Calculated properties

rhombohedral LaAuCu2 (R3m), (11-20) surface, slab thickness = 6.4 Å
functional: r2SCAN
WF: 3.45 eV

orthorhombic ScRhGe (Pnma), (010) surface, slab thickness = 8.2 Å
functional: PBEsol
WF: 4.14 eV

monoclinic Pd5Au (C2/m), (100) surface, slab thickness = 9.0 Å
functional: MVS
WF: 5.19 eV

tetragonal ScZrInGa (P4mm), (110) surface, slab thickness = 8.7 Å
functional: PBEsol
WF: 3.78 eV

In2Se (P-3m1), (0001) surface, 11.1 Å film
functional: PBEsol
WF: 3.79 eV

Sc6Se2S3 (C2/m), (010) surface, 5.5 Å film
functional: r²SCAN+D3(BJ)
WF: 3.38 eV

hexagonal Ti4BiN2S (P-6m2), (11-20) surface, slab thickness = 6.4 Å
functional: r2SCAN
WF: 3.79 eV

orthorhombic Sc2InN (Cmcm), (001) surface, slab thickness = 11.2 Å
functional: r²SCAN+D3(BJ)-ATM
WF: 3.33 eV